Calculations on the cubic Mn3Ge (311) surface [Pm-3m, no. 221] (film thickness 4.3 Å) with optPBE-vdW (remark: doubtful: it includes the strain energy of another functional's geometry) yield an E_surf of 1.8 J m⁻².
Calculations on the (10-11) surface of hexagonal La2O3 [P-3m1] (11.8 Å film) with PBEsol+D3 yield an E_surf of 1.8 J m⁻².
Calculations on the trigonal Ni3AuInBi (11-20) surface [P3m1, no. 156] (film thickness 4.4 Å) with DFT-r2SCAN yield an E_surf of 0.8 J m⁻².
With SevenNet-l3i5 (machine-learned potential), we obtain for the (10-11) surface of RuCo6 [R-3] (12.4 Å film) an E_surf of 2.9 J m⁻².
Calculations on the tetragonal PuIr2Si2 (100) surface [P4/nmm, no. 129] (film thickness 4.1 Å) with MACE-MPA-0 (machine-learned potential) (remark: not the ground state) yield an E_surf of 1.5 J m⁻².
With r²SCAN+rVV10, we obtain for the monoclinic BaSnNb2O8 (100) surface [C2/m, no. 12] (film thickness 9.0 Å) an E_surf of 1.8 J m⁻².
Calculations on the monoclinic W3Mo2Ge2Si8 (110) surface [C2/m, no. 12] (film thickness 7.8 Å) with PET-OMAD-S (machine-learned potential) yield an E_surf of 2.5 J m⁻².
Calculations on the (10-11) surface of Pd2Ni3 [R-3m] (4.5 Å film) with MACE-MPA-0 (machine-learned potential) yield an E_surf of 1.8 J m⁻².
Calculations on the tetragonal ZrTiNbN3 (110) surface [I4mm, no. 107] (film thickness 6.6 Å) with DFT-PBEsol yield an E_surf of 1.5 J m⁻².
With r²SCAN+rVV10, we obtain for the tetragonal NaAgIn2Te4 (100) surface [I-42m, no. 121] (film thickness 6.4 Å) an E_surf of 0.6 J m⁻².
With DFT-r2SCAN, we obtain for the (001) surface of Mn3Si4 [I4/mmm] (9.2 Å film) an E_surf of 2.4 J m⁻².
Calculations on the cubic ZrIrCoZn (110) surface [F-43m, no. 216] (film thickness 4.3 Å) with MACE-MPA-0 (machine-learned potential) yield an E_surf of 1.6 J m⁻².